Within DFT-LDA, MgO:Be (rock salt, 2 Be_Mg in 16 f.u.) (one quasi-random cell, (001) film at 0% biaxial strain, space group Cm, pseudocubic axes a ≤ b, single domain at 0 K and fixed strain) (remark: not checked against measurements; r2SCAN+rVV10 misses the rise in permittivity seen in real (Be,Mg)O films) is found to have an out-of-plane dielectric constant between fields of ±1 MV/cm of 9.58, an out-of-plane induced polarization at 1 MV/cm of 0.76 μC/cm² and an out-of-plane energy storage density at 1 MV/cm of 0.38 J/cm³.

MgO:Be (rock salt, 2 Be_Mg in 16 f.u.) (one quasi-random cell, (001) film clamped to the lattice of NbN, space group P1, pseudocubic axes a ≤ b, single domain at 0 K and fixed strain) was studied in DFT (PBEsol) (remark: not checked against measurements; r2SCAN+rVV10 misses the rise in permittivity seen in real (Be,Mg)O films), where its out-of-plane dielectric constant between fields of ±1 MV/cm equals 7.98, its out-of-plane induced polarization at 1 MV/cm equals 0.62 μC/cm² and its out-of-plane energy storage density at 1 MV/cm equals 0.31 J/cm³.

TiO$_{2}$ in the rutile structure with Zn on 2 of the Ti sites and vacancies on 2 of the O sites in 8 formula units (lowest arrangement found, stress-free, space group P1, the ideal rutile cell's axes a ≤ b, single domain at 0 K and fixed strain) was studied in DFT (PBEsol) (remark: the same calculation in r2SCAN+rVV10 missed its lab check; the rutile cell is probably only metastable; the cell is polar, so this may be a frozen ferroelectric's response; undoped rutile TiO2 comes out much too soft), where its large-signal permittivity along a over ±1 MV/cm equals 36.8, its induced polarization along the a axis at 1 MV/cm for the stiffer field polarity equals 3.15 μC/cm², its energy-storage density W at E = 1 MV/cm (E ∥ a, stiffer sense) equals 1.56 J/cm³, its change in a-axis polarization from 0 to 1 MV/cm for the field polarity with the larger response equals 3.20 μC/cm² and its stored energy density ∫E dP from 0 to 1 MV/cm along a, in the softer sense equals 1.59 J/cm³.

BaO in the rock-salt structure (stress-free, space group Fm-3m, pseudocubic axes a ≤ b ≤ c, single domain at 0 K and fixed strain) was studied in r2SCAN+rVV10 with PBEsol's Born charges and ε∞ (remark: not checked against measurements; the soft mode is very sensitive to the pseudopotentials), where its large-signal permittivity along c over ±1 MV/cm equals 51.3, its induced polarization along c at 1 MV/cm equals 4.45 μC/cm² and its c-axis energy storage density (ESD) at 1 MV/cm equals 2.18 J/cm³.

Within r2SCAN+rVV10 with PBEsol's Born charges and ε∞, the layered Ruddlesden-Popper perovskite Sr$_{3}$Ti$_{2}$O$_{7}$ ((001) film clamped to the lattice of SrVO3, space group Ccce, the ideal Ruddlesden-Popper cell's axes a ≤ b, single domain at 0 K and fixed strain) (remark: this method missed its lab check) is found to have an out-of-plane dielectric constant between fields of ±1 MV/cm of 34.2, an out-of-plane induced polarization at 1 MV/cm of 2.94 μC/cm² and an out-of-plane energy storage density at 1 MV/cm of 1.47 J/cm³.

perovskite-type SrTiO$_{3}$ co-doped on the Sr sublattice with 1 Bi and 1 Na per 4 formula units (lowest arrangement found, stress-free, space group Pm, pseudocubic axes a ≤ b ≤ c, single domain at 0 K and fixed strain) was studied in DFT (PBEsol) (remark: the same calculation in r2SCAN+rVV10 missed its lab check; the cell is polar, so this may be a frozen ferroelectric's response; omits the quantum motion that keeps real SrTiO3 non-polar), where its large-signal ε$_{r}$ (E ∥ b, ±1 MV/cm) equals 95.3, its P$_{ind}$ along b at 1 MV/cm equals 8.35 μC/cm² and its stored energy density ∫E dP from 0 to 1 MV/cm along b equals 4.16 J/cm³.

Within DFT-LDA, a coherent, periodic (111) multilayer of perovskite-phase SrTiO$_{3}$ and CaTiO$_{3}$ (3 and 1 cation planes in turn, stress-free, space group P1, pseudocubic axes a ≤ b ≤ c, single domain at 0 K and fixed strain) (remark: the same calculation in r2SCAN+rVV10 missed its lab check; functionals disagree on how polar it is; seems to include a switch that may be irreversible; the cell is polar, so this may be a frozen ferroelectric's response; its symmetry isn't settled; omits the quantum motion that keeps real SrTiO3 non-polar) is found to have a secant permittivity along the layer normal between ±1 MV/cm of 332, a polarization induced by 1 MV/cm (normal to the layers, in the stiffer sense) of 16.86 μC/cm², an energy density stored at 1 MV/cm (normal to the layers, in the stiffer sense) of 7.65 J/cm³, a polarization induced by 1 MV/cm (normal to the layers, in the softer sense) of 41.80 μC/cm² and an energy density stored at 1 MV/cm (normal to the layers, in the softer sense) of 13.04 J/cm³.

Within DFT-LDA, Hf-substituted perovskite CaTiO$_{3}$ (7 Hf on Ti sites per 8 formula units) (one quasi-random cell, stress-free, space group P-1, pseudocubic axes a ≤ b ≤ c, single domain at 0 K and fixed strain) (remark: not checked against measurements; r2SCAN+rVV10 overestimates undoped CaTiO3's permittivity) is found to have a large-signal permittivity along a over ±1 MV/cm of 49.6, an induced polarization along the a axis at E = 1 MV/cm of 4.31 μC/cm² and an ESD at 1 MV/cm along a of 2.12 J/cm³.

rutile-structured TiO$_{2}$ with Ti-site Hf substitution (1 in 8 f.u.) ((110) film at +2% biaxial strain, space group C2/m, the ideal rutile cell's axes a ≤ b, single domain at 0 K and fixed strain) was studied in r2SCAN+rVV10 with PBEsol's Born charges and ε∞ (remark: this method missed its lab check; functionals disagree on whether it's polar; for one orientation of the dopants; its symmetry isn't settled; undoped rutile TiO2 comes out much too soft), where its out-of-plane dielectric constant between fields of ±1 MV/cm equals 98.3, its out-of-plane induced polarization at 1 MV/cm equals 8.61 μC/cm² and its out-of-plane energy storage density at 1 MV/cm equals 4.10 J/cm³.

Within DFT-LDA, anatase-type TiO$_{2}$ containing 1 interstitial H and 1 Ti-site Y for every 8 formula units (lowest arrangement found, stress-free, space group P1, the ideal anatase cell's axes a ≤ b, single domain at 0 K and fixed strain) (remark: the same calculation in r2SCAN+rVV10 missed its lab check; the cell is polar, so this may be a frozen ferroelectric's response) is found to have a large-signal ε$_{r}$ (E ∥ b, ±1 MV/cm) of 43.5, a polarisation response to a 1 MV/cm field along b, in the less polarisable sense of 3.72 μC/cm², an energy-storage density W at E = 1 MV/cm (E ∥ b, stiffer polarity) of 1.83 J/cm³, an induced polarization along b at 1 MV/cm for the field polarity with the larger response of 3.81 μC/cm² and an energy storage density at 1 MV/cm along b, in the softer direction of 1.89 J/cm³.

Within DFT-LDA, an anatase TiO$_{2}$ supercell of 8 formula units with 1 Ga substituting for Ti and 1 Cl for O (lowest arrangement found, stress-free, space group P1, the ideal anatase cell's axes a ≤ b, single domain at 0 K and fixed strain) (remark: the same calculation in r2SCAN+rVV10 missed its lab check) is found to have a large-signal permittivity along a over ±1 MV/cm of 28.3, an induced polarization along the a axis at 1 MV/cm for the stiffer field polarity of 2.40 μC/cm², an energy-storage density W at E = 1 MV/cm (E ∥ a, stiffer sense) of 1.19 J/cm³, a change in a-axis polarization from 0 to 1 MV/cm for the field polarity with the larger response of 2.44 μC/cm² and a stored energy density ∫E dP from 0 to 1 MV/cm along a, in the softer sense of 1.22 J/cm³.

rutile TiO2 with 3 Ge for Ti in 8 formula units (one quasi-random cell, stress-free, space group C2/m, the ideal rutile cell's axes a ≤ b, single domain at 0 K and fixed strain) was studied in DFT (PBEsol) (remark: the same calculation in r2SCAN+rVV10 missed its lab check; undoped rutile TiO2 comes out much too soft), where its large-signal ε$_{r}$ (E ∥ b, ±1 MV/cm) equals 59.5, its P$_{ind}$ along b at 1 MV/cm equals 5.18 μC/cm² and its stored energy density ∫E dP from 0 to 1 MV/cm along b equals 2.58 J/cm³.

TiO$_{2}$:Sc (rutile, 2 Sc_Ti + 1 V_O in 8 f.u.) (lowest arrangement found, (110) film at -2% biaxial strain, space group Imm2, the ideal rutile cell's axes a ≤ b, single domain at 0 K and fixed strain) was studied in r2SCAN+rVV10 with PBEsol's Born charges and ε∞ (remark: this method missed its lab check; for one orientation of the dopants; undoped rutile TiO2 comes out much too soft), where its out-of-plane dielectric constant between fields of ±1 MV/cm equals 17.0, its induced out-of-plane polarisation at a field of 1 MV/cm, in the stiffer sense equals 1.41 μC/cm² and its capacitive energy density at 1 MV/cm (E ⊥ film plane, stiffer bias direction) equals 0.70 J/cm³.

a rutile cell of 8 TiO$_{2}$ formula units in which 1 Lu and 1 Ta occupy Ti sites (lowest arrangement found, stress-free, space group Cm, the ideal rutile cell's axes a ≤ b, single domain at 0 K and fixed strain) was studied in r2SCAN+rVV10 with PBEsol's Born charges and ε∞ (remark: this method missed its lab check; the cell is polar, so this may be a frozen ferroelectric's response; undoped rutile TiO2 comes out much too soft), where its large-signal ε$_{r}$ (E ∥ b, ±1 MV/cm) equals 165, its polarisation response to a 1 MV/cm field along b, in the less polarisable sense equals 12.16 μC/cm², its energy-storage density W at E = 1 MV/cm (E ∥ b, stiffer polarity) equals 5.04 J/cm³, its induced polarization along b at 1 MV/cm for the field polarity with the larger response equals 16.91 μC/cm² and its energy storage density at 1 MV/cm along b, in the softer direction equals 8.92 J/cm³.

TiO$_{2}$:Al (rutile, 2 Al_Ti + 1 V_O in 16 f.u.) (lowest arrangement found, (101) film clamped to the lattice of MoO2, space group P1, the ideal rutile cell's axes, single domain at 0 K and fixed strain) was studied in DFT-LDA (remark: the same calculation in r2SCAN+rVV10 missed its lab check; the rutile cell can't hold a distortion that may lower it; for one orientation of the dopants; seems to include a switch that may be irreversible; the cell is polar, so this may be a frozen ferroelectric's response; undoped rutile TiO2 comes out much too soft), where its out-of-plane dielectric constant between fields of ±1 MV/cm equals 161, its induced out-of-plane polarisation at a field of 1 MV/cm, in the stiffer sense equals 8.64 μC/cm² and its capacitive energy density at 1 MV/cm (E ⊥ film plane, stiffer bias direction) equals 4.16 J/cm³.

Within DFT (PBEsol), an anatase TiO$_{2}$ supercell of 8 formula units with 2 P substituting for Ti and 2 N for O (lowest arrangement found, stress-free, space group P21, the ideal anatase cell's axes a ≤ b, single domain at 0 K and fixed strain) (remark: the same calculation in r2SCAN+rVV10 missed its lab check) is found to have a large-signal ε$_{r}$ (E ∥ b, ±1 MV/cm) of 28.2, a polarisation response to a 1 MV/cm field along b, in the less polarisable sense of 2.38 μC/cm², an energy-storage density W at E = 1 MV/cm (E ∥ b, stiffer polarity) of 1.18 J/cm³, an induced polarization along b at 1 MV/cm for the field polarity with the larger response of 2.43 μC/cm² and an energy storage density at 1 MV/cm along b, in the softer direction of 1.22 J/cm³.

Within DFT-LDA, TiO$_{2}$ in the rutile structure with Y on 1 of the Ti sites and F on 1 of the O sites in 16 formula units (lowest arrangement found, stress-free, space group Cm, the ideal rutile cell's axes a ≤ b, single domain at 0 K and fixed strain) (remark: the same calculation in r2SCAN+rVV10 missed its lab check; the rutile cell can't hold a distortion that may lower it; functionals disagree on how polar it is; the cell is polar, so this may be a frozen ferroelectric's response; undoped rutile TiO2 comes out much too soft) is found to have a large-signal ε$_{r}$ (E ∥ b, ±1 MV/cm) of 192, a polarisation response to a 1 MV/cm field along b, in the less polarisable sense of 15.82 μC/cm², an energy-storage density W at E = 1 MV/cm (E ∥ b, stiffer polarity) of 6.64 J/cm³, an induced polarization along b at 1 MV/cm for the field polarity with the larger response of 18.07 μC/cm² and an energy storage density at 1 MV/cm along b, in the softer direction of 7.37 J/cm³.

Within r2SCAN+rVV10 with PBEsol's Born charges and ε∞, TiO$_{2}$:Al (rutile, 2 Al_Ti + 1 V_O in 16 f.u.) (lowest arrangement found, (101) film clamped to the lattice of IrO2, space group Cm, the ideal rutile cell's axes, single domain at 0 K and fixed strain) (remark: this method missed its lab check; the rutile cell can't hold a distortion that may lower it; functionals give different space groups; for one orientation of the dopants; the cell is polar, so this may be a frozen ferroelectric's response; undoped rutile TiO2 comes out much too soft) is found to have an out-of-plane dielectric constant between fields of ±1 MV/cm of 180, an induced out-of-plane polarisation at a field of 1 MV/cm, in the stiffer sense of 15.40 μC/cm² and a capacitive energy density at 1 MV/cm (E ⊥ film plane, stiffer bias direction) of 5.86 J/cm³.

anatase-phase TiO$_{2}$ in which silicon replaces 3 of the titanium atoms in 8 formula units (one quasi-random cell, stress-free, space group P2, the ideal anatase cell's axes a ≤ b, single domain at 0 K and fixed strain) was studied in DFT-LDA (remark: the same calculation in r2SCAN+rVV10 missed its lab check), where its large-signal ε$_{r}$ (E ∥ b, ±1 MV/cm) equals 25.1, its polarisation response to a 1 MV/cm field along b, in the less polarisable sense equals 2.13 μC/cm², its energy-storage density W at E = 1 MV/cm (E ∥ b, stiffer polarity) equals 1.06 J/cm³, its induced polarization along b at 1 MV/cm for the field polarity with the larger response equals 2.14 μC/cm² and its energy storage density at 1 MV/cm along b, in the softer direction equals 1.06 J/cm³.

Within r2SCAN+rVV10 with PBEsol's Born charges and ε∞, a rutile cell of 8 TiO$_{2}$ formula units in which 1 Y and 1 P occupy Ti sites (lowest arrangement found, stress-free, space group P1, the ideal rutile cell's axes a ≤ b, single domain at 0 K and fixed strain) (remark: this method missed its lab check; the cell is polar, so this may be a frozen ferroelectric's response; undoped rutile TiO2 comes out much too soft) is found to have a large-signal ε$_{r}$ (E ∥ b, ±1 MV/cm) of 50.2, a polarisation response to a 1 MV/cm field along b, in the less polarisable sense of 4.23 μC/cm², an energy-storage density W at E = 1 MV/cm (E ∥ b, stiffer polarity) of 2.08 J/cm³, an induced polarization along b at 1 MV/cm for the field polarity with the larger response of 4.48 μC/cm² and an energy storage density at 1 MV/cm along b, in the softer direction of 2.25 J/cm³.

Within DFT-LDA, a superlattice built from repeated rutile TiO$_{2}$/ZrO$_{2}$ (100) bilayers (2 and 2 cation planes in turn, stress-free, space group Pc, the ideal rutile cell's axes, single domain at 0 K and fixed strain) (remark: the same calculation in r2SCAN+rVV10 missed its lab check; the cell is polar, so this may be a frozen ferroelectric's response; undoped rutile TiO2 comes out much too soft) is found to have a secant permittivity along the layer normal between ±1 MV/cm of 43.4, a P(1 MV/cm) − P(0) normal to the layers of 3.75 μC/cm² and an energy storage density (ESD) for a cross-plane field of 1 MV/cm of 1.88 J/cm³.

a SrTiO$_{3}$-based perovskite alloy with 1 La on the Sr sublattice and 1 Al on the Ti sublattice per 4 formula units (lowest arrangement found, (001) film at -3% biaxial strain, space group P2, pseudocubic axes a ≤ b, single domain at 0 K and fixed strain) was studied in DFT (PBEsol) (remark: the same calculation in r2SCAN+rVV10 missed its lab check; for one orientation of the dopants; omits the quantum motion that keeps real SrTiO3 non-polar), where its out-of-plane dielectric constant between fields of ±1 MV/cm equals 109, its induced out-of-plane polarisation at a field of 1 MV/cm, in the stiffer sense equals 9.47 μC/cm² and its capacitive energy density at 1 MV/cm (E ⊥ film plane, stiffer bias direction) equals 4.24 J/cm³.

TiO$_{2}$:Al (rutile, 2 Al_Ti + 1 V_O in 8 f.u.) (lowest arrangement found, (110) film at +2% biaxial strain, space group Cm, the ideal rutile cell's axes a ≤ b, single domain at 0 K and fixed strain) was studied in r2SCAN+rVV10 with PBEsol's Born charges and ε∞ (remark: this method missed its lab check; the cell is polar, so this may be a frozen ferroelectric's response; undoped rutile TiO2 comes out much too soft), where its out-of-plane dielectric constant between fields of ±1 MV/cm equals 44.7, its induced out-of-plane polarisation at a field of 1 MV/cm, in the stiffer sense equals 3.19 μC/cm² and its capacitive energy density at 1 MV/cm (E ⊥ film plane, stiffer bias direction) equals 1.54 J/cm³.

perovskite SrHfO3 ((111) film at -2% biaxial strain, space group P21/c, pseudocubic axes a ≤ b ≤ c, single domain at 0 K and fixed strain) was studied in DFT-LDA (remark: not checked against measurements), where its out-of-plane dielectric constant between fields of ±1 MV/cm equals 27.8, its out-of-plane induced polarization at 1 MV/cm equals 2.37 μC/cm² and its out-of-plane energy storage density at 1 MV/cm equals 1.19 J/cm³.

perovskite-phase CaHfO$_{3}$ ((001) film at 0% biaxial strain, space group Pnma, pseudocubic axes a ≤ b, single domain at 0 K and fixed strain) was studied in r2SCAN+rVV10 with PBEsol's Born charges and ε∞ (remark: not checked against measurements; functionals give different space groups), where its out-of-plane dielectric constant between fields of ±1 MV/cm equals 23.4, its out-of-plane induced polarization at 1 MV/cm equals 1.98 μC/cm² and its out-of-plane energy storage density at 1 MV/cm equals 0.98 J/cm³.

Within DFT-LDA, Ba-substituted perovskite SrTiO$_{3}$ (4 Ba on Sr sites per 8 formula units) (one quasi-random cell, (001) film clamped to the lattice of LaNiO3, space group P42mc, pseudocubic axes a ≤ b, single domain at 0 K and fixed strain) (remark: the same calculation in r2SCAN+rVV10 missed its lab check; functionals give different forms of the perovskite cell; for one orientation of the dopants; the cell is polar, so this may be a frozen ferroelectric's response; omits the quantum motion that keeps real SrTiO3 non-polar) is found to have an out-of-plane dielectric constant between fields of ±1 MV/cm of 21.2, an induced out-of-plane polarisation at a field of 1 MV/cm, in the stiffer sense of 1.73 μC/cm² and a capacitive energy density at 1 MV/cm (E ⊥ film plane, stiffer bias direction) of 0.86 J/cm³.

Within DFT-LDA, rutile TiO$_{2}$ ((101) film strained 50% of the way to the lattice of WO2, space group P1, the ideal rutile cell's axes, single domain at 0 K and fixed strain) (remark: the same calculation in r2SCAN+rVV10 missed its lab check; undoped rutile TiO2 comes out much too soft) is found to have an out-of-plane dielectric constant between fields of ±1 MV/cm of 337, an induced out-of-plane polarisation at a field of 1 MV/cm, in the stiffer sense of 29.33 μC/cm² and a capacitive energy density at 1 MV/cm (E ⊥ film plane, stiffer bias direction) of 11.84 J/cm³.

anatase TiO2 with 2 Y for Ti and 1 O vacancy in 12 formula units (lowest arrangement found, stress-free, space group P1, the ideal anatase cell's axes a ≤ b, single domain at 0 K and fixed strain) was studied in r2SCAN+rVV10 with PBEsol's Born charges and ε∞ (remark: this method missed its lab check; the field probably drives it into or near another form; the cell is polar, so this may be a frozen ferroelectric's response), where its large-signal permittivity along a over ±1 MV/cm equals 58.1, its induced polarization along the a axis at 1 MV/cm for the stiffer field polarity equals 3.68 μC/cm², its energy-storage density W at E = 1 MV/cm (E ∥ a, stiffer sense) equals 1.79 J/cm³, its change in a-axis polarization from 0 to 1 MV/cm for the field polarity with the larger response equals 6.43 μC/cm² and its stored energy density ∫E dP from 0 to 1 MV/cm along a, in the softer sense equals 3.79 J/cm³.

TiO$_{2}$:La (rutile, 2 La_Ti + 1 V_O in 8 f.u.) (lowest arrangement found, (001) film at -2% biaxial strain, space group P1, the ideal rutile cell's axes a ≤ b, single domain at 0 K and fixed strain) was studied in DFT (PBEsol) (remark: the same calculation in r2SCAN+rVV10 missed its lab check; the rutile cell is partly reconstructed; undoped rutile TiO2 comes out much too soft), where its out-of-plane dielectric constant between fields of ±1 MV/cm equals 27.3, its induced out-of-plane polarisation at a field of 1 MV/cm, in the stiffer sense equals 2.32 μC/cm² and its capacitive energy density at 1 MV/cm (E ⊥ film plane, stiffer bias direction) equals 1.15 J/cm³.

Ba-substituted perovskite SrTiO$_{3}$ (3 Ba on Sr sites per 4 formula units) (lowest arrangement found, (001) film at -1% biaxial strain, space group P4mm, pseudocubic axes a ≤ b, single domain at 0 K and fixed strain) was studied in DFT-LDA (remark: the same calculation in r2SCAN+rVV10 missed its lab check; functionals give different space groups; for one orientation of the dopants; the cell is polar, so this may be a frozen ferroelectric's response; omits the quantum motion that keeps real SrTiO3 non-polar), where its out-of-plane dielectric constant between fields of ±1 MV/cm equals 46.9, its induced out-of-plane polarisation at a field of 1 MV/cm, in the stiffer sense equals 3.51 μC/cm² and its capacitive energy density at 1 MV/cm (E ⊥ film plane, stiffer bias direction) equals 1.68 J/cm³.

perovskite SrTiO3 with 1 Ba for Sr in 4 formula units ((110) film at 0% biaxial strain, space group Pm, pseudocubic axes a ≤ b, single domain at 0 K and fixed strain) was studied in DFT-LDA (remark: the same calculation in r2SCAN+rVV10 missed its lab check; for one orientation of the dopants; seems to include a switch that may be irreversible; the cell is polar, so this may be a frozen ferroelectric's response; its symmetry isn't settled; omits the quantum motion that keeps real SrTiO3 non-polar), where its out-of-plane dielectric constant between fields of ±1 MV/cm equals 282, its induced out-of-plane polarisation at a field of 1 MV/cm, in the stiffer sense equals 11.79 μC/cm² and its capacitive energy density at 1 MV/cm (E ⊥ film plane, stiffer bias direction) equals 4.73 J/cm³.

Within DFT (PBEsol), the anatase phase of TiO$_{2}$ ((001) film at +1% biaxial strain, space group I41/amd, the ideal anatase cell's axes a ≤ b, single domain at 0 K and fixed strain) (remark: the same calculation in r2SCAN+rVV10 missed its lab check) is found to have an out-of-plane dielectric constant between fields of ±1 MV/cm of 29.0, an out-of-plane induced polarization at 1 MV/cm of 2.48 μC/cm² and an out-of-plane energy storage density at 1 MV/cm of 1.24 J/cm³.